Simulation summary

formula, symmetry, case, method, remark, result
In2AlGaO6, Cm, -, AK13, -, electron effective mass 0.37 m_e
BaZnO2, Cmcm, +3% biaxial strain in the (010) plane, r2SCAN, -, calculated Eg 2.66 eV
Sn2CN4, Aea2, -, PBEsol, -, low-frequency dielectric constant 11.2
Ga4BP4Sb, R3m, at 3 GPa, HSE12s, -, density of states N(E) averaged over approximately EF ± 0.2 eV 0.061 states/eV per atom
B3AlAsSb3, R3m, -, PBEsol, -, lowest zone-centre optic mode frequency (negative when imaginary) 45.40 cm^-1
Ca3YLu2Rh6, Cmmm, -, HSE06, -, calculated Eg 0.00 eV
Zr2TiSe3Te3, P3m1, -, PBEsol+DMFT, -, largest screened d-shell local moment in the paramagnetic phase 0.092 Bohr magnetons; instantaneous d-shell moment (maximum over sites) 1.518 Bohr magnetons; m*/m_band 1.075
LaTaN2O, Ima2, -, PBEsol, without LO-TO splitting, highest optical phonon frequency at Γ 899 cm^-1